{"compound": "one Cd atom on free-standing pristine monolayer 1T-HfS2", "method": "HSE06+rVV10 on r2SCAN+rVV10 geometries", "remark": "the same calculation in r2SCAN+rVV10 missed its lab check; may not be converged", "energy relative to the free atom (at the transition state for passing through) [eV]": 4.80}